LDA gives monoclinic (P21/c) HfO2 with Ca on 3.12% of the cation sites and compensating vacancies on 1.56% of the O sites (clamped to the polar phase's (111) plane at +2% biaxial strain, in its own lowest orientation, one quasi-random Hf31CaO63 cell) (remark: not checked against measurements) a shortest edge of the pseudocubic cell of 4.895 Å, a middle edge of the pseudocubic cell of 5.054 Å and a longest edge of the pseudocubic cell of 5.267 Å.

r2SCAN+rVV10 predicts that P21/c Hf0.5Zr0.5O2 with 6.25% of the cations replaced by Sr, charge-balanced by O vacancies at 3.12% site concentration (epitaxially strained to the (111) plane of the polar phase at 0% biaxial strain, in its own lowest-energy orientation, single Hf15Zr15Sr2O62 SQS) (remark: not checked against measurements; the monoclinic phase is strongly distorted) has a shortest edge of the pseudocubic cell of 5.113 Å, a middle edge of the pseudocubic cell of 5.182 Å and a longest edge of the pseudocubic cell of 5.418 Å.

GGA-PBEsol predicts that cerium-doped tetragonal ZrO2 (P42/nmc) at 6.25% cation substitution, dopants stacked in consecutive adjacent cation planes normal to the polar structure's b axis (fully relaxed Zr30Ce2O64 supercell) has a shortest edge of the pseudocubic cell of 5.090 Å, a middle edge of the pseudocubic cell of 5.091 Å and a longest edge of the pseudocubic cell of 5.192 Å.

r2SCAN+rVV10 gives t-HfO2:Mg (P42/nmc) with 3.12% Mg on the cation sublattice and 1.56% charge-compensating V_O on the O sublattice (epitaxially strained to the (111) plane of the polar phase at -1% biaxial strain, in its own lowest-energy orientation, single Hf31MgO63 SQS) (remark: not checked against measurements; the tetragonal cell is distorted, and is tetragonal only on average) a shortest edge of the pseudocubic cell of 5.067 Å, a middle edge of the pseudocubic cell of 5.069 Å and a longest edge of the pseudocubic cell of 5.129 Å.

r²SCAN predicts that yttrium- and fluorine-doped tetragonal ZrO2 (space group P42/nmc) with Y on 3.12% of the cation sites and F on 1.56% of the anion sites (cell and ions relaxed to zero stress, single Zr31YO63F SQS cell) (remark: not checked against measurements) has a shortest edge of the pseudocubic cell of 5.103 Å, a middle edge of the pseudocubic cell of 5.103 Å and a longest edge of the pseudocubic cell of 5.234 Å.

LDA predicts that t-ZrO2:Sc (P42/nmc) with 6.25% Sc on the cation sublattice and 1.56% charge-compensating V_O on the O sublattice (cell and ions relaxed to zero stress, single Zr30Sc2O63 SQS cell) (remark: not checked against measurements) has a shortest edge of the pseudocubic cell of 5.028 Å, a middle edge of the pseudocubic cell of 5.028 Å and a longest edge of the pseudocubic cell of 5.090 Å.

r2SCAN+rVV10 gives strontium-doped ZrO2, antipolar orthorhombic phase (Pbca), 3.12% of cation sites doped, 1.56% of oxygen sites vacant as compensation (epitaxially strained to the (111) plane of the polar phase at 0% biaxial strain, in its own lowest-energy orientation, single Zr31SrO63 SQS) (remark: not checked against measurements) a shortest edge of the pseudocubic cell of 5.052 Å, a middle edge of the pseudocubic cell of 5.111 Å and a longest edge of the pseudocubic cell of 5.277 Å.

HSE gives P21/c-phase HfO2 with 6.25% of cation sites Al, 3.12% of cation sites Ce and 1.56% of O sites vacant to compensate charge (cell and ions relaxed to zero stress, single Hf29Al2CeO63 SQS cell) (remark: not checked against measurements) a shortest edge of the pseudocubic cell of 5.126 Å, a middle edge of the pseudocubic cell of 5.155 Å and a longest edge of the pseudocubic cell of 5.288 Å.

r²SCAN gives polar orthorhombic (Pca21) HfO2 (lattice-matched to the polar phase's (001) plane under -1% biaxial strain, in its own preferred orientation by energy) (remark: not checked against measurements) a shortest edge of the pseudocubic cell of 4.980 Å, a middle edge of the pseudocubic cell of 5.091 Å and a longest edge of the pseudocubic cell of 5.194 Å.

r²SCAN predicts that P21/c Hf0.5Zr0.5O2 with 6.25% of the cations replaced by La, charge-balanced by O vacancies at 1.56% site concentration (cell and ions relaxed to zero stress, single Hf15Zr15La2O63 SQS cell) (remark: not checked against measurements) has a shortest edge of the pseudocubic cell of 5.155 Å, a middle edge of the pseudocubic cell of 5.248 Å and a longest edge of the pseudocubic cell of 5.324 Å.

r²SCAN predicts that Ti-doped monoclinic Hf0.5Zr0.5O2 (P21/c) with 25% of cation sites substituted (cell and ions relaxed to zero stress, single Hf12Zr12Ti8O64 SQS cell) (remark: not checked against measurements) has a shortest edge of the pseudocubic cell of 5.057 Å, a middle edge of the pseudocubic cell of 5.124 Å and a longest edge of the pseudocubic cell of 5.278 Å.

r²SCAN predicts that P21/c-phase HfO2 with 6.25% of cation sites Gd, 3.12% of cation sites Ce and 1.56% of O sites vacant to compensate charge (cell and ions relaxed to zero stress, single Hf29Gd2CeO63 SQS cell) (remark: not checked against measurements) has a shortest edge of the pseudocubic cell of 5.147 Å, a middle edge of the pseudocubic cell of 5.212 Å and a longest edge of the pseudocubic cell of 5.314 Å.

r²SCAN predicts that Hf0.5Zr0.5O2 in the tetragonal P42/nmc phase with 6.25% aluminum and 3.12% tungsten substitution on the cation sublattice (cell and ions relaxed to zero stress, single Zr15Hf14Al2WO64 SQS cell) (remark: not checked against measurements; the tetragonal cell is distorted, and is tetragonal only on average) has a shortest edge of the pseudocubic cell of 5.060 Å, a middle edge of the pseudocubic cell of 5.064 Å and a longest edge of the pseudocubic cell of 5.264 Å.

GGA-PBEsol gives m-phase ZrO2 with P21/c symmetry (at zero stress) a shortest edge of the pseudocubic cell of 5.128 Å, a middle edge of the pseudocubic cell of 5.210 Å and a longest edge of the pseudocubic cell of 5.296 Å.

r²SCAN predicts that P21/c HfO2 with 3.12% of the cations replaced by Mn, charge-balanced by O vacancies at 1.56% site concentration (cell and ions relaxed to zero stress, single Hf31MnO63 SQS cell) (remark: not checked against measurements) has a shortest edge of the pseudocubic cell of 5.119 Å, a middle edge of the pseudocubic cell of 5.177 Å and a longest edge of the pseudocubic cell of 5.296 Å.

r2SCAN+rVV10 gives t-ZrO2:Lu (P42/nmc) with 18.8% Lu on the cation sublattice and 4.69% charge-compensating V_O on the O sublattice (cell and ions relaxed to zero stress, single Zr26Lu6O61 SQS cell) (remark: not checked against measurements; nearer to cubic than to tetragonal) a shortest edge of the pseudocubic cell of 5.112 Å, a middle edge of the pseudocubic cell of 5.133 Å and a longest edge of the pseudocubic cell of 5.135 Å.

r2SCAN+rVV10 predicts that monoclinic (P21/c) Hf0.5Zr0.5O2 with Pb on 6.25% of the cation sites and compensating vacancies on 3.12% of the O sites (stress-free, one quasi-random Hf15Zr15Pb2O62 cell) (remark: not checked against measurements) has a shortest edge of the pseudocubic cell of 5.082 Å, a middle edge of the pseudocubic cell of 5.244 Å and a longest edge of the pseudocubic cell of 5.270 Å.

r2SCAN+rVV10 gives P21/c HfO2 with 3.12% of the cations replaced by Ba, charge-balanced by O vacancies at 1.56% site concentration (epitaxially strained to the (001) plane of the polar phase at -3% biaxial strain, in its own lowest-energy orientation, single Hf31BaO63 SQS) (remark: not checked against measurements) a shortest edge of the pseudocubic cell of 4.869 Å, a middle edge of the pseudocubic cell of 5.095 Å and a longest edge of the pseudocubic cell of 5.382 Å.

r2SCAN+rVV10 predicts that charge-compensated Co-doped HfO2, space group Pbcn (No. 60), 3.12% cation-site doping, 1.56% of O sites vacant (cell and ions relaxed to zero stress, single Hf31CoO63 SQS cell) (remark: not checked against measurements) has a shortest edge of the pseudocubic cell of 4.904 Å, a middle edge of the pseudocubic cell of 5.203 Å and a longest edge of the pseudocubic cell of 5.699 Å.

r²SCAN gives monoclinic (P21/c) ZrO2 with Ga on 6.25% of the cation sites and compensating vacancies on 1.56% of the O sites (clamped to the polar phase's (001) plane at -1% biaxial strain, in its own lowest orientation, one quasi-random Zr30Ga2O63 cell) (remark: not checked against measurements) a shortest edge of the pseudocubic cell of 5.011 Å, a middle edge of the pseudocubic cell of 5.228 Å and a longest edge of the pseudocubic cell of 5.352 Å.

r2SCAN+rVV10 predicts that t-HfO2:Ba (P42/nmc) with 3.12% Ba on the cation sublattice and 1.56% charge-compensating V_O on the O sublattice (cell and ions relaxed to zero stress, single Hf31BaO63 SQS cell) (remark: not checked against measurements; the tetragonal cell is distorted, and is tetragonal only on average) has a shortest edge of the pseudocubic cell of 5.091 Å, a middle edge of the pseudocubic cell of 5.103 Å and a longest edge of the pseudocubic cell of 5.128 Å.

r²SCAN predicts that tetragonal (P42/nmc) ZrO2 with Zn on 3.12% of the cation sites and compensating vacancies on 1.56% of the O sites (clamped to the polar phase's (001) plane at -2% biaxial strain, in its own lowest orientation, one quasi-random Zr31ZnO63 cell) (remark: not checked against measurements) has a shortest edge of the pseudocubic cell of 4.968 Å, a middle edge of the pseudocubic cell of 5.174 Å and a longest edge of the pseudocubic cell of 5.238 Å.

LDA predicts that Sn-doped t-Hf0.5Zr0.5O2 (P42/nmc, 18.8% Sn on cation sites) (cell and ions relaxed to zero stress, single Hf13Zr13Sn6O64 SQS cell) (remark: not checked against measurements) has a shortest edge of the pseudocubic cell of 5.029 Å, a middle edge of the pseudocubic cell of 5.029 Å and a longest edge of the pseudocubic cell of 5.162 Å.

GGA-PBEsol predicts that non-polar orthorhombic (Pbcn) HfO2 with uncompensated vacancies on 3.12% of the O sites (fully relaxed Hf32O62 supercell) (remark: not checked against measurements) has a shortest edge of the pseudocubic cell of 4.920 Å, a middle edge of the pseudocubic cell of 5.179 Å and a longest edge of the pseudocubic cell of 5.675 Å.

r2SCAN+rVV10 gives tetragonal (P42/nmc) Hf0.5Zr0.5O2 with La on 12.5% of the cation sites and compensating vacancies on 3.12% of the O sites (clamped to the polar phase's (001) plane at +2% biaxial strain, in its own lowest orientation, one quasi-random Hf14Zr14La4O62 cell) (remark: not checked against measurements; the tetragonal cell is distorted, and is tetragonal only on average) a shortest edge of the pseudocubic cell of 5.096 Å, a middle edge of the pseudocubic cell of 5.214 Å and a longest edge of the pseudocubic cell of 5.393 Å.

r2SCAN+rVV10 gives antipolar orthorhombic (Pbca) ZrO2 with Y on 6.25% of the cation sites and F on 3.12% of the anion sites (stress-free, one quasi-random Zr30Y2O62F2 cell) (remark: not checked against measurements) a shortest edge of the pseudocubic cell of 5.049 Å, a middle edge of the pseudocubic cell of 5.108 Å and a longest edge of the pseudocubic cell of 5.275 Å.

LDA gives the antipolar Pbca polymorph of Hf0.5Zr0.5O2 co-substituted with gadolinium (12.5% of metal sites) and titanium (6.25% of metal sites) and compensated by oxygen vacancies (3.12% of oxygen sites) (cell and ions relaxed to zero stress, single Hf13Zr13Gd4Ti2O62 SQS cell) (remark: not checked against measurements) a shortest edge of the pseudocubic cell of 5.014 Å, a middle edge of the pseudocubic cell of 5.069 Å and a longest edge of the pseudocubic cell of 5.200 Å.

HSE predicts that monoclinic (P21/c) Hf0.5Zr0.5O2 with Al on 12.5% of the cation sites, Ge on 6.25% of the cation sites and compensating vacancies on 3.12% of the O sites (stress-free, one quasi-random Hf13Zr13Al4Ge2O62 cell) (remark: not checked against measurements) has a shortest edge of the pseudocubic cell of 5.098 Å, a middle edge of the pseudocubic cell of 5.105 Å and a longest edge of the pseudocubic cell of 5.290 Å.

r2SCAN+rVV10 gives P21/c HfO2 with 6.25% of the cations replaced by Al, charge-balanced by O vacancies at 1.56% site concentration (epitaxially strained to the (001) plane of the polar phase at -3% biaxial strain, in its own lowest-energy orientation, single Hf30Al2O63 SQS) (remark: not checked against measurements) a shortest edge of the pseudocubic cell of 4.848 Å, a middle edge of the pseudocubic cell of 5.066 Å and a longest edge of the pseudocubic cell of 5.370 Å.

r²SCAN gives Ca/Nb co-substituted ZrO2 (monoclinic, P21/c) with cation fractions of 3.12% and 6.25%, respectively (cell and ions relaxed to zero stress, single Zr29Nb2CaO64 SQS cell) (remark: not checked against measurements) a shortest edge of the pseudocubic cell of 5.149 Å, a middle edge of the pseudocubic cell of 5.223 Å and a longest edge of the pseudocubic cell of 5.327 Å.

GGA-PBEsol gives (La, Al)-codoped Pbcn HfO2 with 3.12% La and 3.12% Al on the cation sublattice and 1.56% compensating vacancies on the O sublattice (cell and ions relaxed to zero stress, single Hf30LaAlO63 SQS cell) (remark: not checked against measurements) a shortest edge of the pseudocubic cell of 4.923 Å, a middle edge of the pseudocubic cell of 5.186 Å and a longest edge of the pseudocubic cell of 5.660 Å.

LDA gives tetragonal (P42/nmc) ZrO2 with Ce on 12.5% of the cation sites (clamped to the polar phase's (111) plane at +2% biaxial strain, in its own lowest orientation, one quasi-random Zr28Ce4O64 cell) (remark: not checked against measurements) a shortest edge of the pseudocubic cell of 5.111 Å, a middle edge of the pseudocubic cell of 5.117 Å and a longest edge of the pseudocubic cell of 5.205 Å.